First-principles data

transition-state theory on r2SCAN+rVV10 predicts that the reaction Ru(acac)2(CO)2 → Ru(acac)(CO)2* + acac* (Ru(acac)2(CO)2 = bis(acetylacetonato)dicarbonylruthenium) on clean Mo(110) (1.54 nm² cell, gas at 10 Pa) (remark: this method missed its lab check on sticking probabilities; a higher saddle may lie on the way; a lower path may exist; a structure isn't fully relaxed; an unconfirmed saddle; the adsorbed molecule has a nearly broken bond; the saddle may be that of another motion; with estimated vibrations) has an Arrhenius activation energy of the reaction from the adsorbed state at 250 °C of 0.09 eV, a log10 of the forward prefactor in s⁻¹ at 250 °C, with the adsorbed state as the initial state of 11.9 and a log10 of the rate constant from the adsorbed state in s⁻¹ at 250 °C of 11.0.